crystal & system & method & remark & result \\
\hline
Ge & substitutional tin complexed with substitutional boron (Sn_Ge–B_Ge), at the measured lattice, charge -1 & DFT-r2SCAN & such values missed their lab check; one k-point can split like atoms by about 0.3 eV & initial-state Ge 2p binding-energy shift from the perfect crystal (mean over 3 atoms 2.7 Å from the defect's centre) -0.28 eV; initial-state Ge 2p binding-energy shift from the perfect crystal (mean over 3 atoms 3.3 Å from the defect's centre) -0.36 eV; initial-state Ge 2p binding-energy shift from the perfect crystal (mean over 5 atoms 4.0 Å from the defect's centre) -0.19 eV; initial-state Ge 2p binding-energy shift from the perfect crystal (mean over 3 atoms 4.8 Å from the defect's centre) -0.25 eV \\
zinc-blende SiGe & interstitial copper (Cu_i), an ordered alloy, charge +1 & DFT-r2SCAN & such values missed their lab check; one k-point can split like atoms by about 0.3 eV & initial-state Ge 2p binding-energy shift from the perfect crystal (mean over 6 atoms 2.8 Å from the defect's centre) 0.42 eV \\